Simulation summary

* Na3AlF6 in I4/mmm, at 20 GPa: HSE conduction-band effective mass 0.60 mₑ
* CsNa2Sb in Fm-3m: PBEsol+D3 conduction-band effective mass 0.27 mₑ